Calculated properties

amorphous Si3N4, surface groups: 4.3 NH2/nm² + 4.3 NH/nm², bis(ethylcyclopentadienyl)ruthenium adsorbed on a full inhibitor layer of 2,2,6,6-tetramethyl-3,5-heptanedione (enol) (bound by Hthd + NH2* → C11H19O2* + NH3; 1.7 per nm²), lateral cell area: 1.16 nm²; transition-state theory on optB88-vdW//r2SCAN+rVV10 (remark: not checked against measurements; one patch of a glass that a learned potential made; the slab has a lower form; with estimated vibrations); kB T² d ln k_des/dT for molecular desorption at 250 °C: 0.97 eV; 150 °C rate constant for desorption as the intact molecule, as log10(k/s⁻¹): 6.7; 250 °C rate constant for desorption as the intact molecule, as log10(k/s⁻¹): 8.9; 350 °C rate constant for desorption as the intact molecule, as log10(k/s⁻¹): 10.4
PtSi in Pnma, jump of one host Si atom into a neighboring Si vacancy, 3.41 Å jump with fractional vector -0.5, 0, 0.33; DFT-PBEsol (remark: not checked against measurements; the crystal distorts easily, so it may depend on the cell); migration energy Em: 1.67 eV
a-Ga2O3, Ga atom (bonded to 5 O at 1.86 to 2.02 Å), pristine, quenched model 1; HSE06 on r2SCAN geometries (remark: such values missed their lab check; a learned potential made the glass); C_Q (e²qQ/h) of ⁷¹Ga: -9.3 MHz
the gas-phase dissociation Hf(iPr)Cl3⁻ → HfCl3 + iPr⁻; ωB97M-V//ωB97X-D3(BJ) (remark: not checked against measurements); ΔE_diss(0 K): 4.11 eV